Calculated properties

According to PBE, ordered Sc0.8Al0.2N (R-3m) has a lattice constant a of 3.142 Å and a lattice constant c of 38.32 Å.